Q: What does PBE0-D3(BJ)/SMD//B3LYP-D4 give for the aqueous cleavage of the Si-O bond of Si(OH)2(O⁻)-OSiH3 (a cluster model of SiO2 in an alkali) by F⁻ (3 extra explicit H2O, [etchant] = 1 M, associative pathway) (remark: this method missed its lab check; continuum solvation is poor at so high a charge)?
A: The effective activation Gibbs energy at 25 °C (maximum rise above the lowest preceding minimum, reactants included) is 60.3 kJ mol⁻¹ and the log10 of the pseudo-first-order Eyring rate constant per bond in s⁻¹ at 25 °C and 1 mol/L etchant is 2.2.

Task: estimate the r2SCAN ΔSCF on r2SCAN+rVV10 geometries result for a Cl atom (in Cl3Hf; bonded to Hf, and to Mo of the surface) of the adsorbed product of the step HfCl4 → HfCl3* + Cl* on (110) surface of molybdenum with a 2×1 superstructure of oxygen in threefold hollows at half-monolayer coverage (adsorbate coverage of 0.89 per nm²) (remark: its lab check passed, but had no case like this; the product may have lower forms).
Answer: Cl 2p3/2 core-level binding energy (CLBE, Fermi-level reference, aligned to one measured peak) 199.13 eV

Task: estimate the HSE06 on r2SCAN geometries result for an O atom (bonded to 2 In and 2 Ga; 2.78 Å from the defect) at an O vacancy (charge +2; the missing O was bonded to 2 In and 2 Ga; nearest metals In at 2.1 Å, Ga at 2.4 Å, Ga at 2.5 Å, In at 2.5 Å and Ga at 3.6 Å) in amorphous ternary oxide containing indium and gallium in a mole ratio of 1 to 2 (remark: such values missed their lab check; a learned potential made the glass).
Answer: C_Q(¹⁷O) 4.15 MHz

Task: estimate the DFT-HSE06 result for the N vacancy in sinoite (disilicon dinitride oxide) (charge -2, spin 1/2, about C1 symmetry, nucleus: Si with 1 O at 1.69 Å, 2 N at 1.77 to 1.80 Å and 1 Si at 2.37 Å, 2.37 Å from the atom with the most spin).
Answer: N↑ − N↓ in the atom's Voronoi cell 0.176 electrons, s-orbital spin population in the atom's PAW sphere 0.008 electrons, p contribution to the site's PAW-sphere spin magnetisation 0.027 electrons and N_d↑ − N_d↓ in the atom's PAW sphere 0.015 electrons

Q: What does DD-PBE0 give for an O vacancy in amorphous In-Ga oxide (In:Ga = 2:1) (180-atom sample no. 6) (remark: a learned potential made the glass; not checked against measurements; corrected for the glass's own relaxation)?
A: The effective long-range hopping barrier with the deepest site as energy zero, charge +2 is 1.67 eV.

Task: estimate the DFT-PBEsol result for Gd-doped monoclinic ZrO2 (P21/c) with Gd on 6.25% of cation sites and charge-compensating vacancies on 1.56% of O sites (no applied stress, one SQS realization with cell contents Zr30Gd2O63).
Answer: orientationally averaged static dielectric constant, clamped cell 20.3, lowest principal low-frequency permittivity at constant strain, electronic plus ionic 17.1, intermediate principal static dielectric constant at constant strain 20.9 and largest eigenvalue of the static dielectric tensor at fixed strain 22.9

Task: estimate the ωB97M-V without VV10//ωB97X-D3(BJ) result for gaseous B(iPr)Cl2 (name: dichloro(isopropyl)borane) (remark: not checked against measurements).
Answer: static electronic polarizability (α_xx + α_yy + α_zz)/3 11.8 Å^3

Task: estimate the DFT-HSE06 result for an oxygen–gallium divacancy in IGZO (P2/m) (ordered cations, at the O site with nearest neighbours 2 Ga + 2 Zn (d_avg = 1.99 Å), spin moment 2 μB in the +1 charge state and 1 μB in the 0 charge state) (remark: one charge is never the lowest (negative U); such energies were too low in their lab check).
Answer: vertical emission energy for radiative electron capture at charge state +1 1.01 eV, vertical defect-to-conduction-band transition energy, initial charge 0 2.99 eV and vertical photoionisation energy for hole release from charge state +1 2.01 eV